Simulation summary

1. CsRbSn2As2 [P3m1]: r2SCAN with spin–orbit coupling valence-band spin splitting 68 meV, conduction-band spin splitting 19 meV, k-linear conduction-band spin-splitting coefficient 0.78 eV Å
2. Li2B2O4(OH)4 [#14]: r2SCAN+rVV10 elastic constant C11 133 GPa, elastic constant C12 11.1 GPa, elastic constant C13 9.0 GPa, elastic constant C22 90.6 GPa, elastic constant C23 28.4 GPa, elastic constant C33 91.4 GPa
3. barium indium neptunium oxide (BaInNpO6) [#163]: r2SCAN meta-GGA modulus of the indium nuclear quadrupole coupling e²Qq/h 63.8 MHz, max. NQR freq. (In) 10.6 MHz, EFG Vzz (Np) 2.17 ×10²¹ V/m², electric field gradient asymmetry η at the neptunium nucleus 0.00, EFG Vzz (O) 2.86 ×10²¹ V/m², electric field gradient asymmetry η at the oxygen nucleus 0.87
4. Na3Ce2ZrSe6 [C2/m]: HSE06 hybrid DFT computed minimum direct band gap 0.59 eV
5. Cu2ZnSiTe2Se2 [C2]: r2SCAN meta-GGA mean atoms-in-molecules (AIM) charge on Cu 0.31 e, mean atoms-in-molecules (AIM) charge on Zn 0.71 e, mean atoms-in-molecules (AIM) charge on Si 1.39 e, mean atoms-in-molecules (AIM) charge on Te -0.45 e, mean atoms-in-molecules (AIM) charge on Se -0.91 e
6. (NH4)2Mg3(HPO4)4·8H2O [P-1]: r2SCAN+rVV10 bulk modulus B 52 GPa
7. CaN2Cl2 [#12]: r2SCAN with spin–orbit coupling valence-band spin splitting 0.00 meV, linear-in-k valence-band spin-splitting parameter 0.00 eV Å, conduction-band spin splitting 0.00 meV, k-linear conduction-band spin-splitting coefficient 0.00 eV Å
8. silver mercury tin bromide (Ag2HgSnBr6) [#146]: r2SCAN+rVV10 dNN(Hg–Br) 2.76 Å, dNN(Ag–Br) 2.80 Å, dNN(Sn–Br) 2.90 Å
9. Sc-W-Mn compound ScW2Mn9 [#5]: r2SCAN meta-GGA magnetic moment 0.00 Bohr magnetons per atom
10. strontium silver telluride (SrAgTe2) [#139]: r2SCAN+rVV10 4d-projected local density of states at the Fermi level per eV per silver atom 0.001, 4d-projected local density of states at the Fermi level per eV per strontium atom 0.045, 5s-projected local density of states at the Fermi level per eV per tellurium atom 0.011, 5p-projected local density of states at the Fermi level per eV per tellurium atom 0.18
11. GeAs3 [#166]: r2SCAN+rVV10 4p orbital population per As atom (occupied states) 3.2, normalized first moment of the occupied As 4p projected density of states about EF -3.76 eV
12. Pm2O2(CO3) [#63]: r2SCAN meta-GGA hole effective mass along c 1.2 mₑ, b-axis hole mass mh,b 2.2 mₑ, mh* (∥ a) 3.0 mₑ